DFT results

We ran ωB97M-V//ωB97X-D3(BJ) on the gas-phase dissociative electron attachment e⁻ + SiCl2(NMe2) → SiCl(NMe2) + Cl⁻ (remark: not checked against measurements) and found that its thermochemical threshold energy at 0 K is -1.01 eV.
We ran PBEsol on HSE06 geometries on a scandium interstitial (Sc_i) in diamond cubic Si (Fd-3m) (charge 0, spin 3/2, about Td symmetry, nucleus: Si with 4 Si at 2.32 to 2.45 Å and 1 Sc at 2.51 Å, 2.51 Å from the atom with the most spin, mean of 4 alike) (remark: the ground state is unsure; sensitive to the k-mesh) and found that its net spin on the atom (in its Voronoi cell) is 0.057 electrons.
We ran harmonic transition-state theory on optB88-vdW//rev-vdW-DF2 on the elementary step Al(CH3)2ClI* → Al(CH3)ClI* + CH3* on Al3Sc(111) with mixed Al/Sc termination (remark: the same calculation in rev-vdW-DF2 missed its lab check on barriers; a lower path, on which other bonds change too, may exist; the saddle is mainly another motion than the bond's breaking) and found that its log10 of the forward rate constant in s⁻¹ (200 °C) is 0.3, its log10 of the forward rate constant in s⁻¹ (300 °C) is 2.2, its log10 of the forward rate constant in s⁻¹ (400 °C) is 3.6 and its log10 of the backward rate constant in s⁻¹ (300 °C, per site at unit coverages) is 0.3.
When thermal atomic layer deposition of Al3Ti on the aluminum-terminated (110) surface of Al3Ti from Ti(N(CH3)2)4 followed by Al(CH3)3 (doses: 10 Pa for 2 s then 100 Pa for 10 s, with 5 s purges) is calculated with a mean-field microkinetic model on RPBE//rev-vdW-DF2 (worse than guessing on published processes) (remark: this model missed its lab check; the model has no sink for the precursor's carbon, so any that stays limits growth; saturation is unsure, as dense layers rebuild the surface; the cycles deposit an excess of the co-reactant's metal, with solid C favoured; the co-reactant alone keeps depositing its own metal), the net Al growth per cycle (400 °C) is 5.2 atoms/nm² and the net Ti growth per cycle (400 °C) is 0.00 atoms/nm².
We ran DFT-PBEsol on the hop of a host Hf atom into an adjacent Hf vacancy in Hf2Si (I4/mcm) (jump distance 3.11 Å, fractional displacement (0.19, -0.19, -0.5)) (remark: not checked against measurements) and found that its energy barrier is 1.83 eV.
When the gas-phase dissociation AuMe(C2H4)⁺ → AuMe + C2H4⁺ is calculated with ωB97M-V//ωB97X-D3(BJ) (remark: not checked against measurements), the dissociation energy at 0 K is 2.99 eV.
When the reaction AlMe3 → AlMe2* + Me* (dissociative adsorption) on bare monoclinic HfO2(-111) (simulation box cross-sectional area: 1.31 nm2) is calculated with r2SCAN+rVV10 (remark: not checked against measurements), the adsorption energy before reaction (negative if bound) is -2.43 eV and the reaction energy (from the separated reactants to the product) is -2.22 eV.
We ran r2SCAN+rVV10 on Ir(111) + 1.3 H/nm² (adsorbed on the bare surface) (periodic surface cell, 0.76 nm² in area) and found that its number of broken back bonds in the cell is 0.0.
We ran HSE06 on r2SCAN+rVV10 geometries on zinc-blende Al0.67Sc0.33N co-doped with 4.17% Ti on the cation sublattice and 4.17% C on the anion sublattice (no applied stress, one SQS realization with cell contents Al30Sc16Ti2C2N46) (remark: this method missed its lab check) and found that its computed band gap (counting any defect levels) is 3.37 eV.
When an isolated pair of neutral Ne and Cr atoms (lowest electronic state found, classical scattering by the repulsive part of the potential, by centre-of-mass energy) is calculated with scalar-relativistic Hartree-Fock (remark: not checked against measurements), the momentum-transfer cross section (at 100 eV) is 2.66 Å², the momentum-transfer cross section (at 300 eV) is 1.38 Å², the momentum-transfer cross section (at 1000 eV) is 0.657 Å² and the momentum-transfer cross section (at 3000 eV) is 0.290 Å².
We ran CCSD(T)//ωB97X-D3(BJ) on electron-impact dissociative attachment of CO(OH)2 gas forming HOCO2 and H⁻ (parent molecule: carbonic acid) (remark: not checked against measurements) and found that its thermochemical threshold energy at 0 K is 4.00 eV.
We ran PBEsol on r2SCAN geometries on a neutral vacancy (V_Cu) in Cu (Fm-3m) (remark: not checked against measurements) and found that its formation energy is 1.25 eV.
When an ordered monolayer of the thiol C18H38S (R-SH → RS* + H*, R = octadecyl, H* on a surface anion) on bare wurtzite ZnO(10-10) (Γ = 2.98 molecules nm⁻², 1/cell) is calculated with rev-vdW-DF2 (remark: not checked against measurements), the reaction energy per molecule (from the uncoated surface and the gas, negative if favourable) is -3.32 eV and the reaction energy per area (from the uncoated surface and the gas, negative if favourable) is -9.9 eV/nm².
We ran transition-state theory with Eckart tunneling on ωB97M-V//ωB97X-D3(BJ) on IrCl3 + Zn(C2H5)2 → Ir(C2H5)Cl2 + Zn(C2H5)Cl (gas-phase ligand exchange) (remark: not checked against measurements; overstated, as the saddle lies below the reactants; strong spin-orbit coupling is left out) and found that its log10 of the rate constant in cm³ molecule⁻¹ s⁻¹ (100 °C, high-pressure limit) is -9.6, its log10 of the rate constant in cm³ molecule⁻¹ s⁻¹ (200 °C, high-pressure limit) is -9.6, its log10 of the rate constant in cm³ molecule⁻¹ s⁻¹ (300 °C, high-pressure limit) is -10.1 and its log10 of the rate constant in cm³ molecule⁻¹ s⁻¹ (400 °C, high-pressure limit) is -10.8.
We ran DFT-r2SCAN on a silver interstitial (Ag_i) in β-Si3N4 (P63/m) (at the lowest point of the migration energy curve) (remark: not checked against measurements) and found that its relaxation volume (charge 0) is 5.1 Å³.
When a surface Al atom (bonded to 3 O, and to Cl of the adsorbate; 0.7 Å above the adsorbate-free surface's top heavy atom) beside intact adsorbed MoOCl4 on bare alpha-Al2O3 (0001) (at a coverage of 0.73/nm²) is calculated with HSE06 ΔSCF on r2SCAN+rVV10 geometries (remark: its lab check passed, but had no case like this; partly dissociated, with a bond stretched by over 18%; a bond of the surface opens), the core-level Al 2p3/2 binding-energy shift (relative to the substrate's own line) is 0.70 eV.
We ran scalar-relativistic LDA on an isolated pair of neutral Na and Sb atoms (lowest electronic state found, classical scattering by the repulsive part of the potential, by centre-of-mass energy) (remark: not checked against measurements) and found that its momentum-transfer cross section (at 100 eV) is 3.58 Å², its momentum-transfer cross section (at 300 eV) is 2.17 Å², its momentum-transfer cross section (at 1000 eV) is 1.07 Å² and its momentum-transfer cross section (at 3000 eV) is 0.506 Å².
When a sodium interstitial (Na_i) in zinc-blende ZnTe (optimal growth conditions for doping, Na at -1.13 eV on a chemical-potential scale where the pure element is 0) is calculated with r2SCAN+rVV10 with HSE06 band edges (remark: a lower state may be missing; not checked against measurements), the formation energy with Fermi level at valence band top (charge +1) is -0.20 eV and the formation energy with Fermi level in mid gap is 0.96 eV.
When the reaction AlI2* + F* + SiI4(g) → AlI3* + SiFI3(g) at a top Al atom (originally bonded to 4 F and 2 O) on AlOF in amorphous form (for a reconstructed variant of the surface, lateral cell area 1.39 nm²) is calculated with RPBE//r2SCAN+rVV10 (remark: not checked against measurements; a state may be metastable; one site of one small amorphous model), the reaction energy of the ligand's uptake is 1.30 eV.
We ran HISS on near-interfacial V_O in an amorphous ZrO2/Al2O3 bilayer, both layers amorphous (d = 0.1 Å from interface 1 into a-Al2O3, first shell 1 Al / 2 Zr, EF = EV (a-ZrO2), μ ref. O2 molecule) (remark: one site in one model; the defect moves or rebonds away from this site; not checked against measurements) and found that its formation energy (charge +1) is 0.79 eV.
We ran DFT-r2SCAN on an O atom (bonded to 3 Ga; 2.44 Å from the defect) at an O vacancy holding one H (charge +1; as H on metal; the missing O was bonded to 2 In and 2 Ga; nearest metals Ga at 1.8 Å, Ga at 2.2 Å, In at 2.3 Å, In at 2.7 Å and Ga at 3.5 Å) in amorphous In-Ga oxide (In:Ga = 1:2) (remark: not checked against measurements; a learned potential made the glass; includes a lasting rearrangement of the glass; without the cell's charged background, about 0.2 eV higher per unit of positive charge; with the core hole its sign may differ) and found that its initial-state O 1s binding-energy shift (relative to its element's mean in the defect-free film) is 0.04 eV and its initial-state O 1s binding-energy shift (relative to the same atom without the defect) is -0.21 eV.
When the reaction Mo(CO)6 → Mo(CO)5* + CO on (101) surface of α-cristobalite SiO2 with an areal chlorine density of 4.9 nm⁻² (1.63 nm² of surface per supercell) is calculated with ωB97M-V//r2SCAN+rVV10 (remark: r2SCAN+rVV10 missed its lab check on barriers), the activation barrier (from the adsorbed state) is 1.38 eV and the transition-state energy (relative to the separated reactants) is 0.86 eV.
We ran optB88-vdW on rev-vdW-DF2 geometries on an ordered monolayer of the phosphonic acid C8H19O3P (R-PO(OH)2 → RPO3H* + ½ H2, R = octyl) on uncoated TiN(100) substrate (Γ = 3.2 molecules nm⁻², 2/cell) (remark: this kind of calculation missed its lab check; such changes were mostly too negative; noisy by about 0.05 eV) and found that its change in work function on coating is 0.36 eV.
We ran transition-state theory on rev-vdW-DF2//r2SCAN+rVV10 on MoO2Cl2 adsorbed on bare (111) face of platinum (1.07 nm² of surface per supercell) (remark: this method missed its lab check on desorption; its electronic state is in doubt; the adsorbed molecule has a nearly broken bond) and found that its Arrhenius activation energy of molecular desorption (250 °C) is 1.09 eV, its log10 of the rate constant of molecular desorption in s⁻¹ (150 °C) is 4.6, its log10 of the rate constant of molecular desorption in s⁻¹ (250 °C) is 7.1, its log10 of the rate constant of molecular desorption in s⁻¹ (350 °C) is 8.8 and its log10 of the rate constant of molecular desorption in s⁻¹ (450 °C) is 9.9.